First-principles data

HSE03 gives a neutral Sc vacancy (V_{Sc}) (next to 3 Ga and 4 Pd) in Ga3PdSc4 in Pmm2, no. 25 (calculated in a cell of 32 atoms) a density of electronic states g(E) within roughly 0.4 eV on either side of the Fermi level of 0.600 states/eV per atom. LAK predicts that PSZr in C2/m, no. 12 has a density of electronic states g(E) within roughly 0.4 eV on either side of the Fermi level of 0.146 states/eV per atom. DFT (PBEsol) predicts that a neutral K vacancy (V_{K}) (site 2 of 2) in AsCu2K4Sb in Amm2, no. 38 (vs. pure elements, 32 atoms/cell) has a defect formation enthalpy ΔH_f of 1.41 eV. PET-OMat-S (machine-learned potential) predicts that a (100) slab of Al2BaSn2 in I4/mmm, no. 139 (9.3 Å thick) has a surface energy per unit area of 0.46 J/m^2. DFT (PBEsol) predicts that a (101) slab of Bi3C2Sc6 in I4/mmm, no. 139 (8.7 Å thick) has a work function of 3.31 eV. DFT (PBEsol) predicts that a (001) slab of GeLaRh in C2/m, no. 12 (10.4 Å thick) has a surface energy per unit area of 0.88 J/m^2. MACE-MPA-0 (machine-learned potential) gives Fe2N3S in Pm, no. 6 (remark: doubtful: it relaxed to a cell whose proportions differ from the given one's by over 8%) a cell volume per atom of 9.4 Å³/atom. SOGGA predicts that a neutral Sb vacancy in SrAuSbSe3 in P21/m (24-atom cell, from the pure elements) has a defect formation enthalpy ΔH_f of 2.49 eV. optB88-vdW predicts that a Te-for-As substitution (Te_{As}) (site 2 of 4) in As4In6NP in Pm, no. 6 (1 in every 8 substituted) (remark: doubtful: it includes the strain energy of another functional's geometry) has a substitution energy E_sub of -0.01 eV. DFT (r2SCAN) gives a (110) slab of BiGaZn in F-43m, no. 216 (9.3 Å thick) an EA of 3.87 eV. SevenNet-0 (machine-learned potential) predicts that AsCs2Na8P3Rb2 in Fmm2, no. 42 (remark: doubtful: it relaxed to a cell whose proportions differ from the given one's by over 8%) has a shear modulus (VRH average) of 8.86 GPa, a polycrystalline Young's modulus (Hill) of 22.12 GPa, a highest zone-center phonon frequency of the computed cell of 211.0 cm^-1, a mixing enthalpy with respect to Pmm2 CsRbNa4As2 and Pmm2 CsRbNa4P2 of 0.502 meV per atom, a ν (Hill average) of 0.248 and a polycrystalline longitudinal elastic wave velocity v_l of 3.252 km/s. hybrid DFT (HSE06) gives a neutral Mg vacancy (V_{Mg}) (next to 4 Mg and 12 Ni) in Mg3Ni8Sn in Cm, no. 8 (vs. pure elements, 36 atoms/cell) (remark: doubtful: it includes the strain energy of another functional's geometry) a defect formation enthalpy ΔH_f of 2.14 eV. DFT-LDA predicts that the (101) surface of AuGaSe2 in P42/m (13.2 Å film) (remark: doubtful: it includes the strain energy of another functional's geometry) has a surface energy per unit area of 0.31 J/m^2. DFT (PBEsol) predicts that a (110) slab of NiPtSb4 in P2/m, no. 10 (6.3 Å thick) has a valence band maximum below the vacuum level of 4.56 eV. DFT (r2SCAN) gives a (110) slab of Nb2RuTe4 in C2/m, no. 12 (3.5 Å thick) a density of electronic states g(E) within roughly 0.2 eV on either side of the Fermi level of 1.301 states/eV per atom. DFT (PBEsol) predicts that I2OSr2 in Ibam, no. 72 has a calculated widest gap in the density of states around E_F of 3.154 eV and a calculated HOMO-LUMO gap of 3.154 eV. HISS predicts that a (001) film of Al2Au2Cu3 (~13 Å thick, indexed on the ordered crystal's axes) has a work function of 4.27 eV. DFT (r2SCAN) gives Cu6AlGe in P4/mmm a D_calc of 8.169 g/cm^3, an avg. NN distance r_NN of 2.578 Å, an average bond length from Ge to its 12 closest atoms of 2.591 Å and an average bond length from Al to its 12 closest atoms of 2.580 Å. DFT (PBEsol) gives ErV17B12 in P4/m a density of electronic states g(E) within roughly 0.4 eV on either side of the Fermi level of 0.612 states/eV per atom, a DOS spin polarization near E_F of -20.20 % and a max. atomic spin moment m_s of 2.718 Bohr magnetons. hybrid DFT (HSE06) gives a (110) slab of C4NbTa2Ti in P4mm, no. 99 (6.6 Å thick) (remark: doubtful) a density of electronic states g(E) within roughly 0.2 eV on either side of the Fermi level of 0.164 states/eV per atom. DFT (PBEsol) gives a Bi-for-Te substitution (Bi_{Te}) in HK3Te in Pm-3m, no. 221 (1 in every 8 substituted) (remark: doubtful: differences from other cells or methods may come from unequal k-meshes, smearings or other settings) a max. atomic spin moment m_s of 0.589 Bohr magnetons. DFT (PBEsol) gives the (100) surface of CaInO2Cl in C2/m (10.8 Å film) a surface energy per unit area of 0.76 J/m^2. MVS predicts that Co2PrSi2 in I4/mmm, no. 139 (remark: doubtful: the cells may be in different spin or electronic states, so their differences needn't come from the stated change) has a density of electronic states g(E) within roughly 0.4 eV on either side of the Fermi level of 1.206 states/eV per atom and a DOS spin polarization near E_F of 52.65 %. hybrid DFT (HSE06) gives Al5As25B5Ga13Si2 in P1, no. 1 (two solute atoms near each other) a calculated widest gap in the density of states around E_F of 1.306 eV and a calculated HOMO-LUMO gap of 0.000 eV. DFT (r2SCAN) gives Co2Ge2Ni in P-6m2, no. 187 (remark: not the ground state) a density of electronic states g(E) within roughly 0.4 eV on either side of the Fermi level of 0.663 states/eV per atom, a DOS spin polarization near E_F of -42.36 % and a max. atomic spin moment m_s of 1.347 Bohr magnetons. DFT (r2SCAN) gives GeHf2O8Sn in Pmmm, no. 47 a lattice constant a of 6.267 Å, a lattice parameter b of 6.654 Å and a lattice constant c of 6.670 Å. DFT (r2SCAN) predicts that substitutional Li (Li_{Ge}) in hexagonal-diamond Ge in P6_3/mmc, no. 194 (dopant: Li, 2.08%) has a lattice constant a of 3.987 Å, a lattice constant c of 6.633 Å and a change in average atomic volume of 0.026 %. DFT (r2SCAN) predicts that Ag3Al4Ba2Zn in P-4m2, no. 115 has a density of electronic states g(E) within roughly 0.4 eV on either side of the Fermi level of 0.584 states/eV per atom. PBEsol+DMFT gives Al3Mn2Si2 in Cm, no. 8 a maximum long-time d-shell magnetic moment in the paramagnetic phase of 0.327 Bohr magnetons, a largest equal-time local magnetic moment of any d shell of 1.843 Bohr magnetons and a quasi-particle mass in units of the bare band mass of 1.329. MS-PBEl predicts that a W-for-Y substitution (W_{Y}) in zircon-type O4VY (1 in every 6 substituted) has a max. atomic spin moment m_s of 1.071 Bohr magnetons. DFT (r2SCAN) predicts that the (010) surface of BaScAuSe3 in P21/m (10.2 Å film) has an EA of 3.82 eV. r2SCAN+rVV10 gives Ag3Mn3Na3STe5 in Cm, no. 8 (two solute atoms near each other) (remark: not the ground state) a net magnetic moment of the simulation cell (spin only) of 30 Bohr magnetons and a max. atomic spin moment m_s of 4.556 Bohr magnetons.